Computed values

Crystal & Space group & Theory & Density ρ [g cm⁻³] & Energy relative to the most stable decomposition products [meV atom⁻¹] & Atomization energy per atom [eV atom⁻¹] \\
\hline
Bi2O2(SO3) & P1 & r²SCAN & 7.58 & 102 & 4.02 \\